When Ba4 Fe2 Mn2 O21 Sm4 Zn4 (space group P-4m2) is calculated with r²SCANh (remark: 4f moments left out), the largest atomic moment is 3.69 μB, the magnetisation is 0.00 T and the lead of parallel spins over the best other order is -16 meV per magnetic atom.
We ran DFT-r2SCAN on C1 Mo2 Nb3 (space group C2/m) and found that its energy of formation is -0.3 eV per atom.
When TiSnO2 (space group P2/m) is calculated with r²SCAN+U+rVV10, the volume is 15 Å³ per atom.
We ran DFT-r2SCAN on Al1 Co1 In2 O6 (space group Amm2) and found that its bulk modulus is 192 GPa.
We ran r²SCAN+rVV10 on Ca1 O12 Sn3 Ta2 (space group C2/c) and found that its energy of formation is -2.6 eV per atom.
We ran r²SCAN+U on Fe21 Ga7 O40 (space group P1) and found that its calculated least direct gap is 0.67 eV.
We ran r²SCAN+U+rVV10 on Cr3 O8 (space group C2/m) and found that its density is 3.45 g/cm³ and its energy above competing phases is 99 meV/atom.
We ran DFT-r2SCAN on TcNiSi2 (space group P21) and found that its shear modulus is 90 GPa and its Young's modulus is 237 GPa.
When scheelite lutetium vanadate is calculated with DFT-r2SCAN, the electronic permittivity by r2SCAN is 4.84.
We ran r²SCAN+rVV10 on Ga1 Ge4 Rb12 S18 V1 (space group Cm) and found that its calculated band gap is 0.2 eV.
We ran DFT-r2SCAN on La1 Pd2 Ti4 (space group P-3m1) and found that its density is 6.55 g/cm³, its energy above competing phases is 206 meV/atom, its cohesive energy is 4.64 eV/atom and its states at Fermi level is 0.93 per eV per atom.
We ran r²SCAN+U on FeO (iron monoxide) (space group P21/c) and found that its density is 4.73 g/cm³ and its energy above competing phases is 63 meV/atom. Measurements on FeO (Fm-3m) find a density of 5.75 g/cm³.